{"formula": "gaseous SnHI", "case": "name: hydridoiodotin", "xc": "G0W0@ωB97X-D3(BJ)//ωB97X-D3(BJ)", "binding energy of occupied level 1 (counted from the highest, with levels of like energy grouped) [eV]": 8.8}
{"formula": "gaseous PtF5", "case": "name: platinum pentafluoride", "xc": "G0W0@ωB97X-D3(BJ)//ωB97X-D3(BJ)", "remark": "not checked against measurements", "binding energy of occupied level 1 (counted from the highest, with levels of like energy grouped) [eV]": 13.5, "binding energy of occupied level 2 (counted from the highest, with levels of like energy grouped) [eV]": 13.7, "binding energy of occupied level 3 (counted from the highest, with levels of like energy grouped) [eV]": 14.3, "binding energy of occupied level 4 (counted from the highest, with levels of like energy grouped) [eV]": 14.9, "binding energy of occupied level 5 (counted from the highest, with levels of like energy grouped) [eV]": 15.3, "binding energy of occupied level 6 (counted from the highest, with levels of like energy grouped) [eV]": 15.7}
{"formula": "gaseous MoCl5(SH)", "case": "name: pentachloro(sulfanyl)molybdenum", "xc": "G0W0@ωB97X-D3(BJ)//ωB97X-D3(BJ)", "remark": "not checked against measurements", "binding energy of occupied level 1 (counted from the highest, with levels of like energy grouped) [eV]": 10.4, "binding energy of occupied level 2 (counted from the highest, with levels of like energy grouped) [eV]": 10.9, "binding energy of occupied level 3 (counted from the highest, with levels of like energy grouped) [eV]": 11.1, "binding energy of occupied level 4 (counted from the highest, with levels of like energy grouped) [eV]": 11.5, "binding energy of occupied level 5 (counted from the highest, with levels of like energy grouped) [eV]": 11.8, "binding energy of occupied level 6 (counted from the highest, with levels of like energy grouped) [eV]": 12.5}
{"formula": "gaseous RhCp(CO)(thf)", "case": "name: carbonyl(cyclopentadienyl)(tetrahydrofuran)rhodium", "xc": "G0W0@ωB97X-D3(BJ)//ωB97X-D3(BJ)", "remark": "not checked against measurements", "binding energy of occupied level 1 (counted from the highest, with levels of like energy grouped) [eV]": 6.3, "binding energy of occupied level 2 (counted from the highest, with levels of like energy grouped) [eV]": 7.2, "binding energy of occupied level 3 (counted from the highest, with levels of like energy grouped) [eV]": 7.9, "binding energy of occupied level 4 (counted from the highest, with levels of like energy grouped) [eV]": 8.5, "binding energy of occupied level 5 (counted from the highest, with levels of like energy grouped) [eV]": 9.1, "binding energy of occupied level 6 (counted from the highest, with levels of like energy grouped) [eV]": 9.6}
{"formula": "gaseous Se(tBu)Cl", "case": "name: (tert-butyl)chloroselenium", "xc": "G0W0@ωB97X-D3(BJ)//ωB97X-D3(BJ)", "binding energy of occupied level 1 (counted from the highest, with levels of like energy grouped) [eV]": 8.6, "binding energy of occupied level 2 (counted from the highest, with levels of like energy grouped) [eV]": 10.5, "binding energy of occupied level 3 (counted from the highest, with levels of like energy grouped) [eV]": 12.1, "binding energy of occupied level 4 (counted from the highest, with levels of like energy grouped) [eV]": 12.2, "binding energy of occupied level 5 (counted from the highest, with levels of like energy grouped) [eV]": 12.5, "binding energy of occupied level 6 (counted from the highest, with levels of like energy grouped) [eV]": 13.1}
{"formula": "gaseous GeMe(OH)", "case": "name: hydroxo(methyl)germanium", "xc": "G0W0@ωB97X-D3(BJ)//ωB97X-D3(BJ)", "binding energy of occupied level 1 (counted from the highest, with levels of like energy grouped) [eV]": 8.8, "binding energy of occupied level 2 (counted from the highest, with levels of like energy grouped) [eV]": 11.9, "binding energy of occupied level 3 (counted from the highest, with levels of like energy grouped) [eV]": 12.2, "binding energy of occupied level 4 (counted from the highest, with levels of like energy grouped) [eV]": 13.9, "binding energy of occupied level 5 (counted from the highest, with levels of like energy grouped) [eV]": 14.1, "binding energy of occupied level 6 (counted from the highest, with levels of like energy grouped) [eV]": 14.7}
{"formula": "gaseous IrCp(NCMe)", "case": "name: (acetonitrile)(cyclopentadienyl)iridium", "xc": "G0W0@ωB97X-D3(BJ)//ωB97X-D3(BJ)", "remark": "not checked against measurements", "binding energy of occupied level 1 (counted from the highest, with levels of like energy grouped) [eV]": 7.8, "binding energy of occupied level 2 (counted from the highest, with levels of like energy grouped) [eV]": 8.1, "binding energy of occupied level 3 (counted from the highest, with levels of like energy grouped) [eV]": 8.3, "binding energy of occupied level 4 (counted from the highest, with levels of like energy grouped) [eV]": 10.1, "binding energy of occupied level 5 (counted from the highest, with levels of like energy grouped) [eV]": 10.8, "binding energy of occupied level 6 (counted from the highest, with levels of like energy grouped) [eV]": 11.7}
{"formula": "gaseous SiCp", "case": "name: (cyclopentadienyl)silicon", "xc": "G0W0@ωB97X-D3(BJ)//ωB97X-D3(BJ)", "remark": "not checked against measurements", "binding energy of occupied level 1 (counted from the highest, with levels of like energy grouped) [eV]": 6.0, "binding energy of occupied level 2 (counted from the highest, with levels of like energy grouped) [eV]": 9.1, "binding energy of occupied level 3 (counted from the highest, with levels of like energy grouped) [eV]": 9.5, "binding energy of occupied level 4 (counted from the highest, with levels of like energy grouped) [eV]": 9.5, "binding energy of occupied level 5 (counted from the highest, with levels of like energy grouped) [eV]": 9.7, "binding energy of occupied level 6 (counted from the highest, with levels of like energy grouped) [eV]": 10.3}
{"formula": "gaseous LaCl2(OMe)", "case": "name: dichloro(methoxo)lanthanum", "xc": "G0W0@ωB97X-D3(BJ)//ωB97X-D3(BJ)", "remark": "not checked against measurements", "binding energy of occupied level 1 (counted from the highest, with levels of like energy grouped) [eV]": 10.5, "binding energy of occupied level 2 (counted from the highest, with levels of like energy grouped) [eV]": 10.7, "binding energy of occupied level 3 (counted from the highest, with levels of like energy grouped) [eV]": 11.0, "binding energy of occupied level 4 (counted from the highest, with levels of like energy grouped) [eV]": 11.2, "binding energy of occupied level 5 (counted from the highest, with levels of like energy grouped) [eV]": 11.3, "binding energy of occupied level 6 (counted from the highest, with levels of like energy grouped) [eV]": 11.6}
{"formula": "gaseous Ta(OH)2", "case": "name: dihydroxotantalum", "xc": "G0W0@ωB97X-D3(BJ)//ωB97X-D3(BJ)", "remark": "not checked against measurements; a ground state's spin is unsure", "binding energy of occupied level 1 (counted from the highest, with levels of like energy grouped) [eV]": 6.8, "binding energy of occupied level 2 (counted from the highest, with levels of like energy grouped) [eV]": 7.4, "binding energy of occupied level 3 (counted from the highest, with levels of like energy grouped) [eV]": 7.6, "binding energy of occupied level 4 (counted from the highest, with levels of like energy grouped) [eV]": 12.3, "binding energy of occupied level 5 (counted from the highest, with levels of like energy grouped) [eV]": 13.0, "binding energy of occupied level 6 (counted from the highest, with levels of like energy grouped) [eV]": 16.4}
{"formula": "gaseous Ni(OH)(Me-amd)", "case": "name: (N,N'-dimethylacetamidinato)(hydroxo)nickel", "xc": "G0W0@ωB97X-D3(BJ)//ωB97X-D3(BJ)", "remark": "not checked against measurements", "binding energy of occupied level 1 (counted from the highest, with levels of like energy grouped) [eV]": 8.0, "binding energy of occupied level 2 (counted from the highest, with levels of like energy grouped) [eV]": 9.1, "binding energy of occupied level 3 (counted from the highest, with levels of like energy grouped) [eV]": 10.0, "binding energy of occupied level 4 (counted from the highest, with levels of like energy grouped) [eV]": 10.1, "binding energy of occupied level 5 (counted from the highest, with levels of like energy grouped) [eV]": 10.2, "binding energy of occupied level 6 (counted from the highest, with levels of like energy grouped) [eV]": 10.3}
{"formula": "gaseous Bi(OH)2", "case": "name: dihydroxobismuth", "xc": "G0W0@ωB97X-D3(BJ)//ωB97X-D3(BJ)", "remark": "not checked against measurements", "binding energy of occupied level 1 (counted from the highest, with levels of like energy grouped) [eV]": 7.9, "binding energy of occupied level 2 (counted from the highest, with levels of like energy grouped) [eV]": 10.8, "binding energy of occupied level 3 (counted from the highest, with levels of like energy grouped) [eV]": 11.1, "binding energy of occupied level 4 (counted from the highest, with levels of like energy grouped) [eV]": 12.1, "binding energy of occupied level 5 (counted from the highest, with levels of like energy grouped) [eV]": 12.3, "binding energy of occupied level 6 (counted from the highest, with levels of like energy grouped) [eV]": 14.4}